| Crystal | Symmetry | Case | Theory | Result |
|---|---|---|---|---|
| Ir3LaGeSi | No. 191 | -4.5% biaxial (0001) strain at constant perpendicular cell length | DFT-PBEsol | strain energy 113.3 meV per atom; avg. in-plane stress (+ = tension) -26.26 GPa |
| zinc-blende ZnS | F-43m | -1.5% biaxial strain in the (110) plane | Stillinger-Weber (force field) | strain energy 3.011 meV per atom; avg. in-plane stress (+ = tension) -1.747 GPa |
| Pd5NiGe3 | Amm2 | +2.4% uniaxial strain along [010] | MACE-MPA-0 (machine-learned potential) | strain energy 2.593 meV per atom; uniaxial normal stress (compression negative) 2.190 GPa |
| Mo5TaN6 | No. 12 | +2% (001) biaxial strain | MACE-MPA-0 (machine-learned potential) | strain energy 16.79 meV per atom; avg. in-plane stress (+ = tension) 12.44 GPa |
| Si2CN4 | Aea2 | +1% biaxial strain in the (001) plane | DFT-PBE | strain energy 3.354 meV per atom; avg. in-plane stress (+ = tension) 4.093 GPa |
| CuAu2Co | No. 12 | +4.5% shear deformation between [100] and [010] | PET-OMat-S (machine-learned potential) | strain energy 3.603 meV per atom; shear stress component 1.706 GPa |
| IrRu5 | No. 187 | +2.4% [1-100] uniaxial strain | DFT (LDA) | strain energy 12.69 meV per atom; uniaxial normal stress (compression negative) 12.59 GPa |
| 2H delafossite AlCuO2 | - | -2.4% (0001) biaxial strain | PET-OMat-S (machine-learned potential) | strain energy 13.13 meV per atom; avg. in-plane stress (+ = tension) -9.134 GPa |
| Sn3Zn2HgP6 | No. 115 | -1.5% (001) biaxial strain | DFT-PBE | strain energy 3.266 meV per atom; avg. in-plane stress (+ = tension) -1.454 GPa |
| Al5Cr | No. 182 | -1.5% (0001) biaxial strain | MACE-MPA-0 (machine-learned potential) | strain energy 4.086 meV per atom; avg. in-plane stress (+ = tension) -3.121 GPa |
| Co8NbTi3 | No. 160 | +1.5% (11-20) biaxial strain | MACE-MPA-0 (machine-learned potential) | strain energy 4.927 meV per atom; avg. in-plane stress (+ = tension) 4.102 GPa |
| alpha-Sn2P2O7 | - | -1.5% biaxial (001) strain at constant perpendicular cell length | DFT (LDA) | strain energy 2.239 meV per atom; avg. in-plane stress (+ = tension) -1.768 GPa |
| Zn4S3Se | P3m1 | +0.5% biaxial strain in the (11-20) plane | DFT-PBEsol | strain energy 0.361 meV per atom; avg. in-plane stress (+ = tension) 0.682 GPa |
| 2H-InCuO2 | - | +1.2% shear deformation between [11-20] and [0001] | vdW-DF-cx | strain energy 0.076 meV per atom; shear stress component 0.143 GPa |
| Pb4Hg3InNa8 | No. 187 | -1.5% (0001) biaxial strain | PET-MAD-S 1.6 (machine-learned potential) | strain energy 2.889 meV per atom; avg. in-plane stress (+ = tension) -1.071 GPa |
| Ti2N2O | No. 36 | under uniaxial strain of +1.5% in the [100] direction, other dimensions fixed | DFT-PBEsol | strain energy 2.024 meV per atom; uniaxial normal stress (compression negative) 2.826 GPa |
| SnGeSi2O8 | P2/m | +1.2% biaxial strain in the (001) plane | rigid-ion Morse (force field) | strain energy 3.879 meV per atom; avg. in-plane stress (+ = tension) 5.419 GPa |
| Mg14AlGa | Amm2 | +3% shear strain between [100] and [001] | CHGNet 0.3.0 (machine-learned potential) | strain energy 0.544 meV per atom; shear stress component 0.262 GPa |
| CoPt2NiSi4 | Pm | -1% biaxial strain in the (010) plane | rev-vdW-DF2 | strain energy 1.572 meV per atom; avg. in-plane stress (+ = tension) -2.009 GPa |
| Bi3SbTe6 | - | sheet, isotropic in-plane strain of +0.5% | PET-OMat-S (machine-learned potential) | strain energy 0.322 meV per atom; mean normal membrane stress (tension positive) 0.302 N/m |
| Ni3Pt5Ge2Si6 | No. 6 | under uniaxial strain of +2.25% in the [100] direction, other dimensions fixed | PET-OMat-S (machine-learned potential) | strain energy 5.848 meV per atom; uniaxial normal stress (compression negative) 5.513 GPa |
| Ga3In3NAs5 | No. 6 | +0.8% [001] uniaxial strain | DFT-PBEsol | strain energy 0.522 meV per atom; uniaxial normal stress (compression negative) 0.917 GPa |
| Ta2ScLaO8 | No. 8 | +1.5% biaxial (001) strain at constant perpendicular cell length | DFT-PBEsol | strain energy 4.985 meV per atom; avg. in-plane stress (+ = tension) 3.895 GPa |
| Zn3MgO4 | No. 121 | +3% biaxial (100) strain at constant perpendicular cell length | rigid-ion Morse (force field) | strain energy 17.98 meV per atom; avg. in-plane stress (+ = tension) 7.592 GPa |